With HSE06, we obtain for Mn on Ga's site next to interstitial F in wurtzite GaN [P63mc] (charge +1, spin 1, about Cs symmetry, nucleus: Mn with 1 F at 1.85 Å and 4 N at 1.87 to 1.91 Å, part of the defect and with the most spin) (remark: not checked against measurements; may be spin-contaminated) a quadrupole coupling eQVzz/h of ⁵⁵Mn of -60.0 MHz and a field-gradient asymmetry η of 0.11.